First-principles data

free-standing HfO2 slab (parent phase: polar orthorhombic Pca21, orientation: (001), cation layers: 6), polar axis c, 1×2 cell, with 3 × (OH⁻ added on the positive face and H⁺ added on the negative face) per 52 Å² cell by HSE06 on r2SCAN+rVV10 geometries (remark: not checked against measurements; sensitive to the arrangement of H; the k-mesh can miss a band edge) → IP of the P+ surface 7.96 eV, ionization potential (IP) of the negative polar face 7.17 eV, electron affinity (positive polarization face) 2.51 eV, depth of the conduction band minimum below the vacuum level of the negative polar face 1.72 eV, calculated energy band gap (counting any surface states) 5.45 eV